r2SCAN meta-GGA run on BaSrCd2Cr4O16 (P-4m2) (remark: doubtful: the cell and its end members may not have kept one structure) finished: energy of mixing from SrCdCr2O8 and BaCdCr2O8 in the I-4m2 structure = 3.864 meV/atom